First-principles data

crystal; functional; remark; intrinsic activation energy of the surface step, from the adsorbed reactant [eV]
dissociation of adsorbed CH2NC into adsorbed CHNC and H on Co(0001); r²SCAN+rVV10//rev-vdW-DF2; the same calculation in rev-vdW-DF2 missed its lab check; 0.45